Computed values

Calculations on the O-site F dopant in a-InGaZnO4 (charge -1, as a fluoride ion, with two electrons trapped near it, with F bonded to Ga at 1.99 Å, Zn at 2.01 Å, In at 2.35 Å) with DFT-r2SCAN (remark: a learned potential made the glass; in a larger cell the conduction band may take its electrons) yield a highest harmonic frequency from a partial Hessian of the defect atoms only of 383 cm^-1 and a Bader partial charge on that fluorine of -0.80 e.